{"compound": "phosphorus-doped InSb (F-43m) with a dopant concentration of 4.5×10²⁰ atoms/cm³ (3.12% of the antimony replaced)", "system": "periodic array of neutral dopants, at the undoped r2SCAN+rVV10 lattice, no spin-orbit coupling", "method": "HSE06 on r2SCAN geometries", "remark": "not checked against measurements", "free-carrier-to-dopant ratio n_free/N_dop (carriers in host bands)": 0.00, "calculated Eg (undoped host) [eV]": 0.317, "calculated bandgap from the top of the filled bands to the bottom of the empty bands in the doped cell, on the sampled k-mesh [eV]": 0.246}
{"compound": "silicon (space group Fd-3m) substitutionally doped with manganese to 7.7×10²⁰ atoms/cm³ (1.56 atomic percent)", "system": "periodic array of neutral dopants, at the undoped r2SCAN lattice, site symmetry -43m, no spin-orbit coupling", "method": "r²SCAN", "remark": "not checked against measurements; one dopant per cell can't show mixed charge states", "free-carrier-to-dopant ratio n_free/N_dop (carriers in host bands)": 0.00}
{"compound": "2H-MoSe2 (P63/mmc) with Si on 2.08% of the Se sites (6.7×10²⁰ cm⁻³)", "system": "bulk layered crystal, periodic array of neutral dopants, at the undoped r2SCAN+rVV10 lattice, no spin-orbit coupling", "method": "TASK on r2SCAN+rVV10 geometries", "remark": "not checked against measurements; one dopant per cell can't show mixed charge states", "free-carrier-to-dopant ratio n_free/N_dop (carriers in host bands)": 0.00}
{"compound": "MoTe₂ (2H polytype, P63/mmc) containing 2.6×10²⁰ O atoms per cm³ on 1% of its Te lattice sites", "system": "bulk layered crystal, periodic array of neutral dopants, at the undoped r2SCAN+rVV10 lattice, no spin-orbit coupling", "method": "LAK on r2SCAN+rVV10 geometries", "remark": "not checked against measurements", "free-carrier-to-dopant ratio n_free/N_dop (carriers in host bands)": 0.00}
{"compound": "oxygen-doped BAs (F-43m) with a dopant concentration of 5.7×10²⁰ atoms/cm³ (1.56% of the arsenic replaced)", "system": "periodic array of neutral dopants, at the undoped r2SCAN lattice, site symmetry mm2, no spin-orbit coupling", "method": "TASK on r2SCAN geometries", "remark": "not checked against measurements; another form is close in energy, and other methods may prefer it; one dopant per cell can't show mixed charge states", "free-carrier-to-dopant ratio n_free/N_dop (carriers in host bands)": 0.00}